Calculated properties

| compound | symmetry | case | functional | result | measured |
|---|---|---|---|---|---|
| Ni$_{3}$ZnGaGe | P$\bar{6}$m2 | spin-unpolarized | r²SCAN | density 7.68 g/cm³; cohesive energy 3.95 eV/atom; states at Fermi level 0.50 per eV per atom | - |
| GaAlCl$_{4}$ | Pnna | - | r2SCAN+D4 | density 2.48 g/cm³; energy above competing phases 18 meV/atom | - |
| NbBr$_{3}$ | P6$_{3}$/mcm | - | r2SCAN+rVV10 | density 4.74 g/cm³; energy above competing phases 77 meV/atom; cohesive energy 3.83 eV/atom | - |
| ThPd$_{2}$ | I4/mmm | - | GGA-PBE | density 11.61 g/cm³; energy above competing phases 7 meV/atom; cohesive energy 5.46 eV/atom; states at Fermi level 0.41 per eV per atom | - |
| NH4Ga(HPO3)2 | P63 | - | r²SCAN | density 2.66 g/cm³; energy above competing phases -2 meV/atom; cohesive energy 4.26 eV/atom | - |
| KLaHg$_{2}$Se$_{4}$ | P$\bar{3}$m1 | - | r2SCAN+rVV10 | density 6.10 g/cm³; energy above competing phases 61 meV/atom; cohesive energy 3.29 eV/atom | - |
| Ba2ZrO3F2 | Imm2 | - | r2SCAN+rVV10 | density 5.70 g/cm³; cohesive energy 6.32 eV/atom | - |
| Th$_{4}$Si$_{3}$Te$_{2}$ | P$\bar{3}$m1 | - | GGA-PBEsol | density 8.89 g/cm³; states at Fermi level 0.52 per eV per atom | - |
| CaGeTe2 | P4/mmm | - | r2SCAN+rVV10 | density 5.20 g/cm³; cohesive energy 3.74 eV/atom | - |
| SrZnOS | P63mc | - | r2SCAN+rVV10 | density 4.41 g/cm³; cohesive energy 4.47 eV/atom | - |
| CsPb$_{2}$ClF$_{4}$ | R$\bar{3}$m | - | r2SCAN+rVV10 | density 6.02 g/cm³; energy above competing phases 85 meV/atom; cohesive energy 3.92 eV/atom | - |
| Hf$_{5}$Si$_{3}$ | P6$_{3}$/mcm | - | r²SCAN | density 11.05 g/cm³; energy above competing phases 38 meV/atom; cohesive energy 6.51 eV/atom; states at Fermi level 0.36 per eV per atom | density = 10.837 g/cm³ (X-ray) |
| polar LiOsO$_{3}$ | - | - | GGA-PBEsol | density 8.44 g/cm³; states at Fermi level 0.25 per eV per atom | - |
| LiCo$_{3}$O$_{5}$ | Cm | - | r2SCAN+U | density 5.58 g/cm³; energy above competing phases 109 meV/atom | - |
| Lu$_{2}$O$_{2}$Te | P$\bar{3}$m1 | - | r²SCAN | density 9.41 g/cm³ | - |
| LiBeBN$_{2}$ | Pmma | - | r2SCAN+rVV10 | density 2.16 g/cm³; cohesive energy 5.43 eV/atom | - |
| P$_{2}$Te$_{4}$O$_{13}$ | P2$_{1}$/c | - | r2SCAN+D4 | density 4.96 g/cm³; energy above competing phases -7 meV/atom | density = 4.9 g/cm³ (measured density) |
| CsCu$_{2}$S$_{2}$ | I4/mcm | - | r2SCAN+rVV10 | density 4.07 g/cm³; cohesive energy 3.67 eV/atom; states at Fermi level 0.381 per eV per atom | - |
| KNaAgBi | P2$_{1}$/c | - | r2SCAN+rVV10 | density 5.38 g/cm³; energy above competing phases 86 meV/atom; cohesive energy 2.24 eV/atom; states at Fermi level 0.01 per eV per atom | - |
| KAsP2O8 | P-3 | - | r²SCAN | density 3.23 g/cm³; energy above competing phases -17 meV/atom; cohesive energy 4.80 eV/atom | - |
| La$_{5}$Ru$_{3}$Al$_{2}$ | I2$_{1}$3 | - | r²SCAN | density 7.09 g/cm³; energy above competing phases -37 meV/atom; cohesive energy 5.05 eV/atom; states at Fermi level 0.64 per eV per atom | - |
| CaSc$_{3}$O$_{4}$ | Pm$\bar{3}$m | - | r²SCAN | density 4.29 g/cm³; energy above competing phases 150 meV/atom; cohesive energy 6.27 eV/atom; states at Fermi level 0.35 per eV per atom | - |
| Zr2SeS2 | C2/m | - | r²SCAN | density 5.03 g/cm³; energy above competing phases 11 meV/atom; cohesive energy 5.73 eV/atom; states at Fermi level 0.47 per eV per atom | - |
| CuPt-ordered In2SbAs | R3m | - | r2SCAN+rVV10 | density 5.64 g/cm³; energy above competing phases 27 meV/atom; cohesive energy 3.03 eV/atom; states at Fermi level 0.01 per eV per atom | - |
| Pr$_{2}$BiN | P4/nmm | - | r2SCAN+rVV10 | density 7.88 g/cm³; energy above competing phases 0 meV/atom; states at Fermi level 0.12 per eV per atom | - |
| Rb$_{7}$Ag$_{3}$W$_{2}$O$_{8}$ | Cm | - | r2SCAN+rVV10 | density 4.09 g/cm³; energy above competing phases 184 meV/atom; cohesive energy 4.26 eV/atom | - |
| LiMg$_{2}$Pd$_{2}$Sb$_{2}$ | P$\bar{4}$m2 | - | r²SCAN | density 6.49 g/cm³; energy above competing phases 14 meV/atom; cohesive energy 3.29 eV/atom; states at Fermi level 0.23 per eV per atom | - |
| Cs$_{2}$RbKI$_{4}$ | R$\bar{3}$m | - | r2SCAN+rVV10 | density 3.66 g/cm³; energy above competing phases 25 meV/atom; cohesive energy 2.87 eV/atom | - |
| CaPd$_{2}$As$_{2}$ | I4/mmm | - | r²SCAN | density 7.07 g/cm³; energy above competing phases 10 meV/atom; cohesive energy 4.00 eV/atom; states at Fermi level 0.35 per eV per atom | - |
| Zr$_{6}$FeBi$_{2}$ | P$\bar{6}$2m | - | r²SCAN | density 8.44 g/cm³; energy above competing phases -18 meV/atom; cohesive energy 5.16 eV/atom; states at Fermi level 0.62 per eV per atom | - |
| TcIrPt | Cmcm | - | GGA-PBEsol | density 18.82 g/cm³; states at Fermi level 0.73 per eV per atom | - |
| TaS$_{2}$ | C2/m | - | optB86b-vdW | density 7.06 g/cm³; energy above competing phases 17 meV/atom; states at Fermi level 0.34 per eV per atom | TaS2 (trigonal): density = 7.1 g/cm³ (powder, pyknometric) |